Within DD-PBE0 on HSE06 geometries, the C-Ti pair (CN–TiAl) in w-AlN (charge +1, spin 1/2, about C3v symmetry) is found to have a net unpaired spin on all aluminum atoms combined of 0.03 electrons, a net unpaired spin on all carbon atoms combined of 0.61 electrons, a net unpaired spin on all nitrogen atoms combined of 0.16 electrons and a net unpaired spin on all titanium atoms combined of 0.21 electrons.